First-principles data

Compound; Symmetry; System; Method; Remark; Result; observed
Ti4CoPd; P4/mmm; -; SOGGA; -; "N(E) within ~0.2 eV of E_F 0.767 states/eV per atom; DOS spin polarization near E_F 2.90 %; highest spin moment of any atom 0.493 μ_B"; -
GdGa2; P6/mmm; -; DFT (PBEsol); -; "N(E) within ~0.2 eV of E_F 0.474 states/eV per atom; average band velocity magnitude at E_F 5.186 10⁵ m/s; DOS spin polarization near E_F -18.48 %; highest spin moment of any atom 6.845 μ_B"; -
NpOSe; P4/nmm; +0.8% uniaxial strain along [100]; TASK; doubtful; "N(E) within ~0.2 eV of E_F 0.884 states/eV per atom; DOS spin polarization near E_F 98.89 %"; -
Co2AlCu; P4mm; -; DFT-LDA; -; "N(E) within ~0.2 eV of E_F 0.532 states/eV per atom; average band velocity magnitude at E_F 3.410 10⁵ m/s; DOS spin polarization near E_F -23.45 %; highest spin moment of any atom 1.508 μ_B; spin-orbit-induced magnetic anisotropy energy (positive for an easy axis) 0.048 meV/atom; magnetocrystalline anisotropy energy density (positive for an easy axis) 0.698 MJ/m³"; -
TiNb2S2Se4; P3m1; -; r²SCAN+D3(BJ); -; N(E) within ~0.2 eV of E_F 0.739 states/eV per atom; -
Au4Zn2Al; I4/mmm; +0.8% biaxial strain in the (001) plane; SCAN+rVV10; -; N(E) within ~0.2 eV of E_F 0.282 states/eV per atom; -
MnCo2Sn; Fm-3m; -; HSEsol; -; "N(E) within ~0.2 eV of E_F 0.541 states/eV per atom; DOS spin polarization near E_F -46.71 %; highest spin moment of any atom 3.776 μ_B"; ordered moment 3.6 μB (L2_1, for Mn)
Hf2VS2Se4; Cm; -; rev-vdW-DF2; -; "N(E) within ~0.2 eV of E_F 0.491 states/eV per atom; DOS spin polarization near E_F 79.85 %; highest spin moment of any atom 1.163 μ_B"; -